compound & space group & system & method & remark & result & lab value \\
\hline
Bi3SbTe6 & - & neutral Te-site vacancy (V_Te) (site 5 of 6) in a sheet, 20-atom cell & DFT-PBE & - & calculated widest gap near the Fermi level 0.440 eV; calculated gap between filled and empty levels 0.440 eV & - \\
In3Al2PAs4 & Cm & Ga substituting for Al (site 2 of 2), 1 in 6 & HSE06@PBE & - & calculated widest gap near the Fermi level 1.078 eV; calculated gap between filled and empty levels 1.078 eV & - \\
Al4P3As & R3m & Ge substituting for P (site 2 of 3), 1 in 12 & DFT-HSE06 & doubtful & calculated widest gap near the Fermi level 1.430 eV; net spin moment of the cell 0.000 μB; largest spin moment on one atom 0.000 μB & - \\
CaCuF4 & I4/mcm & - & DFT-r2SCAN & - & calculated widest gap near the Fermi level 2.918 eV; calculated gap between filled and empty levels 1.992 eV & - \\
Cd2ZnTe3 & Cm, No. 8 & Sb dopant on a Zn site (Sb_Zn), 1 in 5 & DFT-PBEsol & - & calculated widest gap near the Fermi level 0.951 eV; calculated gap between filled and empty levels 0.000 eV & - \\
KI & Fm-3m & Pb substituting for K, 1 in 16 & DFT-PBEsol & - & calculated widest gap near the Fermi level 3.504 eV; calculated gap between filled and empty levels 0.000 eV & undoped KI (Fm-3m): band gap 6.3 eV (direct) \\
ZnInAlO4 & Imma, No. 74 & - & DFT-r2SCAN & - & calculated widest gap near the Fermi level 2.797 eV; calculated gap between filled and empty levels 2.797 eV & - \\
ScAl3O6 & R3, No. 146 & neutral Al-site vacancy (V_Al) (site 2 of 3), 40-atom cell & LAK & - & calculated widest gap near the Fermi level 5.306 eV; calculated gap between filled and empty levels 0.000 eV & - \\